DFT results

Mg3Sb2 (C2/m) | r2SCAN+rVV10 | antimony 5s occupation number per atom: 1.8 | centroid of the occupied Sb 5s PDOS (E_VBM = 0): -9.20 eV | antimony 5p occupation number per atom: 5.0 | centroid of the occupied Sb 5p PDOS (E_VBM = 0): -2.26 eV